Computed values

AgRhF4 [C2/c] by DFT-r2SCAN -> elastic constant (C11) 107 GPa, elastic constant (C12) 32.6 GPa, elastic constant (C13) 46.7 GPa, elastic constant (C22) 40.8 GPa, elastic constant (C23) 28.8 GPa, elastic constant (C33) 65.8 GPa
Gd3AuO6 [P-1] by DFT-r2SCAN -> elastic constant (C45) 5.1 GPa, elastic constant (C46) -6.3 GPa, elastic constant (C56) -7.6 GPa